Calculated properties

r2SCAN+rVV10 run on ZrCoSi (Pnma, orthorhombic), (100) facet, 9.6 Å thick film finished: γ_surf = 2.66 J m⁻²
r²SCAN run on Mg5Sc4 (I4/mmm, tetragonal), point defect In(Mg) (next to 8 Mg and 4 Sc), doped with 10% indium finished: mean density of states in a window of roughly ±0.4 eV centred on E_F = 0.887 states/eV per atom
r²SCAN run on HfZr2Ti5N4 (Pmm2, orthorhombic), point defect P(N) (next to 1 Hf and 5 Ti), substituted fraction x = 1/12 finished: lattice constant a = 3.171 Å, b-axis length = 7.409 Å, cell parameter along the c axis = 7.223 Å, doped-site bond distance d_avg, averaged over the 6 nearest neighbours = 2.353 Å, volumetric strain based on volume per atom = 2.959 %
SevenNet-0 (machine-learned potential) run on ordered In0.8Ga0.2As (Cm, monoclinic), neutral point defect V(As) (site 5 of 5), pure-element reservoirs, 30-atom supercell finished: formation enthalpy = 1.45 eV
PET-OMat-S (machine-learned potential) run on CuAg3Sb4 (Cm, monoclinic) (remark: doubtful) finished: ΔE_mix vs. Cmcm AgSb and Cmcm CuSb = 6.401 meV/atom
r2SCAN+D3(BJ) run on GeSiCSn (Pmm2, orthorhombic), (010) facet, 13.2 Å thick film finished: γ_surf = 1.30 J m⁻²
LDA run on CrAl (P4/nmm, tetragonal), neutral point defect V(Cr), supercell of 32 atoms, under aluminum-rich conditions (remark: doubtful: it includes the strain energy of another functional's geometry) finished: formation enthalpy = 2.91 eV
PET-OMat-S (machine-learned potential) run on AuAg5Zn6 (Cmmm, orthorhombic) finished: ΔE_f = -0.09 eV atom⁻¹
r²SCAN run on MgV2O6 (C2/m, monoclinic) finished: calculated max. energy gap near E_F = 2.885 eV, calculated occupied-unoccupied gap = 2.885 eV
r²SCAN run on Ti2ZrMoSe8, point defect S(Se) (next to 1 Mo and 2 Ti) in a sheet, substituted fraction x = 1/16 finished: mean density of states in a window of roughly ±0.4 eV centred on E_F = 0.270 states/eV per atom, spin polarisation of the electronic states near the Fermi level = 53.82 %, M_tot per cell = 4.235 Bohr magnetons, largest local spin magnetic moment μ_spin = 1.634 Bohr magnetons
rev-vdW-DF2 run on Hf2Zr2Se3STe4 (Cm, monoclinic) finished: cell volume per atom = 26.9 A^3/atom
GGA-PBEsol run on CsO3Br (R3m, rhombohedral), (11-20) facet, 9.7 Å thick film finished: γ_surf = 0.17 J m⁻²
GGA-PBEsol run on Co8Al (I4/mmm, tetragonal), (001) facet, 3.5 Å thick film finished: vacuum work function = 4.65 eV
HISS run on Y4ScS4 (I4/m, tetragonal) finished: mean density of states in a window of roughly ±0.2 eV centred on E_F = 0.527 states/eV per atom
r²SCAN run on Nb4B7C (P-6m2, hexagonal) finished: density = 6.561 g/cc, mean nearest-neighbor separation = 1.949 Å, lattice constant a = 3.028 Å, cell parameter along the c axis = 14.64 Å, mean interatomic distance between boron and its 3 nearest neighbouring atoms = 1.799 Å, mean interatomic distance between carbon and its 3 nearest neighbouring atoms = 1.748 Å
r²SCAN run on Mg2RhBiO6 (R3, rhombohedral), neutral point defect Bi(Mg) (site 2 of 2), supercell of 40 atoms finished: calculated max. energy gap near E_F = 1.212 eV, calculated occupied-unoccupied gap = 0.000 eV